perovskite-type BaTiO3, (110) film clamped to the lattice of SrRuO3, space group Amm2, pseudocubic axes a ≤ b, single domain at 0 K and fixed strain by LDA (remark: the same calculation in r2SCAN+rVV10 missed its lab check; the field probably drives it into or near another form; the cell is polar, so this may be a frozen ferroelectric's response; r2SCAN+rVV10 missed a lab check of how strain shifts anatase's soft mode) → out-of-plane ΔP at 1 MV/cm (softer polarity) 8.70 μC/cm², stored energy density at an out-of-plane field of 1 MV/cm in the softer direction 5.14 J/cm³
L12 TiIr3 [Pm-3m], (110) top surface, current in that plane and perpendicular to [001], single crystal with fully diffuse surfaces by r2SCAN + a Boltzmann size-effect model (remark: not checked against measurements; its bulk resistivity comes from a calculation that missed its lab check) → ρ(295 K) of a square wire, w = h = 5 nm 29.0 μΩ cm, ρ(295 K) of a square wire, w = h = 10 nm 20.7 μΩ cm, ρ(295 K) of a square wire, w = h = 20 nm 16.5 μΩ cm